At the TM level, zirconium at the calcium position in tetragonal CaGe2MgNi (I-4m2) (sublattice concentration 1/5) (remark: doubtful: it includes the strain energy of another functional's geometry) shows a substitution energy of -0.09 eV.